Ta4AuC2As (space group No. 187) by r2SCAN+rVV10 (remark: doubtful: it includes the strain energy of another functional's geometry) → enthalpy of formation -0.59 eV/atom